Simulation summary

* monoclinic Rh3Si5Tb2 (C2/c): r2SCAN electrons per atom (filled shells, Tb 5d) 2.3, band centre from the Fermi level (filled shells, Tb 5d) -3.09 eV, electrons per atom (filled shells, Rh 4d) 8.4, band centre from the Fermi level (filled shells, Rh 4d) -3.61 eV, electrons per atom (filled shells, Si 3p) 2.7, band centre from the Fermi level (filled shells, Si 3p) -4.13 eV